First-principles data

crystal, theory, internuclear separation of the reacting V–Cl bond in the first reactant [Å], Mayer bond order in reactant 1 of the V–Cl bond involved in the reaction, "q(V) (Hirshfeld, reactant 1) [e]", "bond distance d(H–N) (reactant 2, reacting bond) [Å]", "H-N Mayer BO (reacting bond, reactant 2)"
"VCl4 + (CH3)2NNH2 → V(CH3N(CH3)NH)Cl3 + HCl (protonolysis, gas phase)", ωB97X-D3(BJ), 2.12, 1.20, 0.34, 1.01, 0.99